DFT results

At the PBEsol level, Si: silicon with 1 B and 2 Sb added, and 2 Si removed, structure bfeb44 shows a ΔE vs. initial structure of 0.66 eV.